compound	system	method	distance between the central Ge and the leaving O [Å]	abs(ν_imag) [1/cm]
TS2 for cleavage of the Ge–O bond of the GeO2 model cluster Ge(OGeH3)2(OH)-OGeH3 by H3PO4 in water	3 further explicit waters, etchant at 1 mol/L, associative path; at this point: 2 H transfers	B3LYP-D4/C-PCM	1.874	614